Calculated properties

1. rhombohedral Cu3VS3Te (No. 160): DFT (PBEsol) (remark: doubtful) average high-frequency dielectric constant 8.889, n∞ (orientational average) 2.981